AlHgSr₂Zn₂ (#187); r2SCAN meta-GGA; electronic DOS in a window of about ±0.4 eV centered on the Fermi energy: 0.583 states/eV per atom
Ba3Ag8Ga3 (P-1); MS-PBEl; electronic DOS in a window of about ±0.4 eV centered on the Fermi energy: 0.482 states/eV per atom
cubic NZr, neutral H at an interstitial site, 32 atoms per supercell; DFT-LDA; electronic DOS in a window of about ±0.4 eV centered on the Fermi energy: 0.305 states/eV per atom
IrMgP (#14), Pt replacing Ir, doped with 25% platinum; WC; electronic DOS in a window of about ±0.4 eV centered on the Fermi energy: 0.255 states/eV per atom
blue gold (AuIn₂); LAK; electronic DOS in a window of about ±0.4 eV centered on the Fermi energy: 0.351 states/eV per atom
Al₆CuPt₃ (#156), neutral B at an interstitial site, 40 atoms per supercell; DFT-LDA; electronic DOS in a window of about ±0.4 eV centered on the Fermi energy: 0.192 states/eV per atom
Au₄Pd₃ (#71); r2SCAN meta-GGA; electronic DOS in a window of about ±0.4 eV centered on the Fermi energy: 0.597 states/eV per atom; modulus of rigidity (Hill average): 40.93 GPa; E_Hill: 113.5 GPa; Voigt-Reuss-Hill Poisson ratio ν_VRH: 0.387; polycrystalline longitudinal elastic wave velocity v_l: 3.718 km s⁻¹; v_t (polycrystal): 1.596 km s⁻¹
MoTi₅Zn₄ (#123), neutral Ti vacancy (site 3 of 3), 40 atoms per supercell; HSEsol; electronic DOS in a window of about ±0.4 eV centered on the Fermi energy: 0.579 states/eV per atom
Nb₂S₅Se₃W₂ (#1), Te replacing Se (site 3 of 3), 1 of 6 replaced; HSE06 hybrid DFT; electronic DOS in a window of about ±0.4 eV centered on the Fermi energy: 0.279 states/eV per atom
MoSe₃TaTe (#25), neutral Te vacancy, 24 atoms per supercell; optB86b-vdW (remark: doubtful: the cells may differ in a second way, such as a distortion that only some of them made, so their differences needn't come from the stated change); electronic DOS in a window of about ±0.4 eV centered on the Fermi energy: 0.513 states/eV per atom
ordered Sn₀.₂Ge₀.₆Si₀.₂ (#160), P replacing Sn (site 1 of 2), 1 of 6 replaced; HSE06 hybrid DFT; electronic DOS in a window of about ±0.4 eV centered on the Fermi energy: 0.138 states/eV per atom
CuPd₈Y₃ (#8); MS-PBEl; electronic DOS in a window of about ±0.4 eV centered on the Fermi energy: 0.534 states/eV per atom
Sc3HfPd4 (R-3m), Nb substituting for Hf, 1 in 4; DFT (PBEsol); electronic DOS in a window of about ±0.4 eV centered on the Fermi energy: 0.831 states/eV per atom
Ta2NbRu3GeSi2 (Amm2); LAK; electronic DOS in a window of about ±0.4 eV centered on the Fermi energy: 0.553 states/eV per atom
GaSiSr (#109); HSE06 hybrid DFT; electronic DOS in a window of about ±0.4 eV centered on the Fermi energy: 0.345 states/eV per atom
FePTa₄ (#124), Pt replacing Fe, 1 of 4 replaced; DFT (PBEsol); electronic DOS in a window of about ±0.4 eV centered on the Fermi energy: 0.821 states/eV per atom
Ag₅BiMg₄ (#123), Pb replacing Bi, 1 of 4 replaced; r2SCAN meta-GGA (remark: doubtful); electronic DOS in a window of about ±0.4 eV centered on the Fermi energy: 0.258 states/eV per atom
rock-salt TiN (Fm-3m), Ni substituting for Ti, 1 in 16; r2SCAN meta-GGA; electronic DOS in a window of about ±0.4 eV centered on the Fermi energy: 0.409 states/eV per atom; spin polarisation in the vicinity of the Fermi level: -5.19 %; total magnetic moment per cell: 1.89 Bohr magnetons; largest local spin magnetic moment μ_spin: 1.498 Bohr magnetons
ZrSi2 (C2/c), Ni substituting for Si (next to 2 Si and 6 Zr), 1 in 20; DFT (PBEsol); electronic DOS in a window of about ±0.4 eV centered on the Fermi energy: 0.285 states/eV per atom
CaNi₄Sb₂ (#136); rMS-RPBEl; electronic DOS in a window of about ±0.4 eV centered on the Fermi energy: 0.858 states/eV per atom
Hf₂Se₈VZr (#10), Ta replacing Hf (site 1 of 2), 1 of 4 replaced; r2SCAN+D3(BJ); electronic DOS in a window of about ±0.4 eV centered on the Fermi energy: 0.209 states/eV per atom; spin polarisation in the vicinity of the Fermi level: 73.35 %; total magnetic moment per cell: 3.008 Bohr magnetons; largest local spin magnetic moment μ_spin: 1.758 Bohr magnetons
B₆NbV₄ (#65), Mo replacing vanadium (site 2 of 2), 1 of 16 replaced; HSE06 hybrid DFT; electronic DOS in a window of about ±0.4 eV centered on the Fermi energy: 0.283 states/eV per atom
GaNiZr₄ (#97); r2SCAN meta-GGA; electronic DOS in a window of about ±0.4 eV centered on the Fermi energy: 1.060 states/eV per atom
Ti3MoCo2Si3 (Amm2), Hf substituting for Ti (site 2 of 2), 1 in 12; HSE12s; electronic DOS in a window of about ±0.4 eV centered on the Fermi energy: 0.336 states/eV per atom
MoSi (#129); SG4; electronic DOS in a window of about ±0.4 eV centered on the Fermi energy: 0.363 states/eV per atom
YPd4Zn8 (C2/m), Al substituting for Zn (12-fold site), 1 in 16; SOGGA; electronic DOS in a window of about ±0.4 eV centered on the Fermi energy: 0.431 states/eV per atom
La₃PSe₂ (#164); r2SCAN meta-GGA; electronic DOS in a window of about ±0.4 eV centered on the Fermi energy: 0.511 states/eV per atom
A15 PdV₃ (#223), Ti replacing Pd, 1 of 8 replaced; r2SCAN meta-GGA; electronic DOS in a window of about ±0.4 eV centered on the Fermi energy: 1.146 states/eV per atom
P₃SSc₈Te₃ (#166), neutral Sc vacancy (5-fold site), 30 atoms per supercell; HISS; electronic DOS in a window of about ±0.4 eV centered on the Fermi energy: 0.387 states/eV per atom
CoMoNb₂ (#225), Cr replacing Nb, 1 of 16 replaced; r2SCAN meta-GGA; electronic DOS in a window of about ±0.4 eV centered on the Fermi energy: 0.643 states/eV per atom; spin polarisation in the vicinity of the Fermi level: 32.05 %; total magnetic moment per cell: 11.46 Bohr magnetons; largest local spin magnetic moment μ_spin: 2.744 Bohr magnetons
P₂RuSc₆ (#157); HSE06 hybrid DFT; electronic DOS in a window of about ±0.4 eV centered on the Fermi energy: 0.771 states/eV per atom
Ge₂Hf₂Ru (#127); rev-vdW-DF2; electronic DOS in a window of about ±0.4 eV centered on the Fermi energy: 0.391 states/eV per atom